Calculated properties

Formula; Symmetry; Case; Functional; Remark; Result; expt.
Co2GaAl (110) surface; Fm-3m; film thickness 10.0 Å; DFT (PBEsol); -; work function Φ 5.0 eV; -
Mg2Cd2AsSe2I; P1; -; hybrid DFT (HSE06); -; "density 4.382 g/cm^3; mean nearest-neighbour (NN) spacing 2.600 angstrom; lattice parameter along the a axis 6.188 angstrom; cell parameter along the b axis 6.221 angstrom; c 7.604 angstrom; average distance d_avg from Cd to the 3 nearest atoms 2.643 angstrom"; -
BeHg3S4; Cm; neutral H interstitial defect, 32 atoms per supercell; DFT (r2SCAN); -; maximum host-atom displacement Δr_max 0.833 angstrom; -
Mg2SiO4; Fd-3m; Zn substituting for Mg, 1 in 16; hybrid DFT (HSE06); -; "calculated widest band gap in the vicinity of the Fermi level 6.532 eV; calculated E_LUMO − E_HOMO 6.532 eV"; undoped Mg2SiO4 (forsterite, Pnma): optical gap 7.5 eV (single crystal, onset of absorption, possibly excitonic, band gap may be higher, optical transmission)
LaCu2SnSb; -; (110) film, ~9 Å slab cut parallel to the {100} planes of the tetragonal parent structure; hybrid DFT (HSE06); -; DOS within ~0.2 eV of E_F 0.302 states/eV per atom; -
SnGe5Se3S3; Cm; -; PET-OMat-S (machine-learned potential); -; Debye temperature (elastic) 229.7 K; -
TaPt2; I4/mmm; Al dopant on a Pt site, 1 out of 18; DFT (r2SCAN); doubtful: the average over energy may be far from the value at the Fermi level itself, and can even change the other way; DOS within ~0.4 eV of E_F 0.346 states/eV per atom; -
Tl2ZnSiTe4 (100) surface; I-42m; film thickness 8.3 Å; DFT (PBEsol); -; ionisation energy 5.3 eV; -